Computed values

- (010) SrCa5O6 surface in No. 12, 15.4 Å thick layer: BLYP+D3(BJ) E_vac − E_VBM 2.93 eV
- (110) WRh surface in No. 123, 5.8 Å thick layer: DFT (LDA) E_vac − EF 4.97 eV
- MgWPd6 in No. 123, Mg_W⁰ defect, 32 atoms per supercell: r²SCAN-L mean density of states in a window of roughly ±0.4 eV centred on EF 0.566 states/eV per atom
- LaRh3Ga2 in P6/mmm, neutral La vacancy, 36-atom cell, from the pure elements: BEEF-vdW (remark: doubtful: it includes the strain energy of another functional's geometry) energy of formation 3.77 eV
- (100) Sc5AsTe5 surface in No. 12, 18.1 Å thick layer: hybrid DFT (HSE06) E_vac − EF 3.80 eV
- (110) MoFe2Pt3 surface in No. 123, 3.8 Å thick layer: HSEsol net magnetization 1.26 μB per atom
- NiAuZn6 in No. 123, V_Au⁰ defect, 32 atoms per supercell, pure elements as reference: hybrid DFT (HSE06) (remark: doubtful: it includes the strain energy of another functional's geometry) energy of formation 0.81 eV
- (110) Nb2WCrC2 surface in No. 99, 11.1 Å thick layer: HLE17 mean density of states in a window of roughly ±0.2 eV centred on EF 0.694 states/eV per atom
- Sr2Rh4PdSb3 in P-4m2, neutral Sb vacancy (4-fold site), 30-atom cell, from the pure elements: N12 (remark: doubtful: it includes the strain energy of another functional's geometry) energy of formation 3.25 eV
- Rb2K2OBr2 in I4/mmm, #139, neutral potassium-on-rubidium antisite defect, 35 atoms per supercell: r²SCAN+D3(BJ)-ATM calculated largest gap near EF 1.342 eV, calculated highest occupied to lowest unoccupied eigenvalue gap 1.342 eV
- (001) RhSbS surface in No. 198, 9.0 Å thick layer: mTASK E_vac − E_VBM 4.71 eV
- (10-10) LaScP2 surface in No. 166, 11.5 Å thick layer: hybrid DFT (HSE06) calculated energy gap 0.00 eV
- CaSeO4 in Cmce, F substituting for O (site 1 of 3), 1 in 16: hybrid DFT (HSE06) substitutional energy -0.47 eV
- TiGe2 in P6222, (11-20) surface, 10.6 Å film: rVV10 E_vac − EF 4.14 eV
- YSc4In3N8 in No. 6, V_Sc⁰ defect (site 3 of 4), 32 atoms per supercell: DFT (r2SCAN) net spin magnetisation per cell 2.996 μB, maximum atom-resolved spin moment 0.454 μB
- SnSi6 in No. 12, V_Si⁰ defect (site 5 of 6), supercell size: 42 atoms, chemical potential limit: Si-rich: SCAN+rVV10 (remark: doubtful: it includes the strain energy of another functional's geometry) energy of formation 3.83 eV
- Nb2VC2 in No. 127: DFT (r2SCAN) atomic volume 11.1 Å3/atom
- MgPt5Zn4 in No. 123: DFT-PBEsol B0 188 GPa
- Si2N2O (disilicon dinitride oxide) in No. 36, H_O defect, on 1 of 12 sublattice sites: DFT-PBEsol substitutional energy 6.62 eV
- ZrCuGe in No. 129, Ni_Cu defect, on 1 of 8 sublattice sites: DFT (r2SCAN) substitutional energy -0.37 eV
- (100) Al2BP3 surface in No. 44, 5.4 Å thick layer: DFT-PBEsol E_vac − E_VBM 5.45 eV
- Ag3PSe4 in No. 121: DFT (r2SCAN) (remark: doubtful) hole conductivity effective mass (directional harmonic mean) 0.705 m_e
- LaPdBi2 in P4/nmm, (100) surface, 9.3 Å film: BLYP mean density of states in a window of roughly ±0.2 eV centred on EF 0.624 states/eV per atom
- (311) L12 VIr3 surface, 5.7 Å thick layer: HSE12s calculated energy gap 0.00 eV
- TaRhSi in Pnma, Ti substituting for Ta, 1 in 8: DFT (r2SCAN) (remark: doubtful: the average over energy may be far from the value at the Fermi level itself, and can even change the other way) mean density of states in a window of roughly ±0.4 eV centred on EF 0.381 states/eV per atom
- (010) Ta3Pd surface in No. 65, 11.0 Å thick layer: DFT (r2SCAN) average nearest-neighbor distance ⟨dNN⟩ 2.769 angstrom, extent of the slab's atomic coordinates along the surface normal 8.925 angstrom, closest atom–atom distance 2.744 angstrom
- Pb3Sn2HgTe6 in No. 2, Sb_Te defect (next to 3 Pb and 3 Sn), on 1 of 18 sublattice sites: hybrid DFT (HSE06) (remark: doubtful: it includes the strain energy of another functional's geometry) substitutional energy 1.11 eV
- MnFeSi in P-62m: rev-vdW-DF2 mean density of states in a window of roughly ±0.4 eV centred on EF 0.844 states/eV per atom, degree of spin polarisation around EF 8.73 %, maximum atom-resolved spin moment 2.751 μB
- CoNiAl6 in No. 187, Fe_Ni defect, on 1 of 4 sublattice sites: DFT (r2SCAN) mean density of states in a window of roughly ±0.4 eV centred on EF 0.260 states/eV per atom
- NbPdSi in No. 62, Pt_Pd defect, on 1 of 8 sublattice sites: DFT-PBEsol mean density of states in a window of roughly ±0.4 eV centred on EF 0.567 states/eV per atom
- SrPdTe in P-6m2, neutral Te vacancy (site 2 of 2), 36-atom cell, from the pure elements: DFT (r2SCAN) energy of formation 3.36 eV
- MgY2Ga2 in No. 127: DFT-PBEsol atomic volume 22.6 Å3/atom